Simulation summary

SnMnLi2O4 [#119]
functional: spin-polarised G₀W₀@HSE06 (with PBE+U's spin-orbit coupling added)
conduction-band-edge exchange splitting ΔE_ex (G₀W₀/HSE06 + SOC): 0.00 eV
HSE06+G0W0 band gap with spin-orbit coupling: 3.05 eV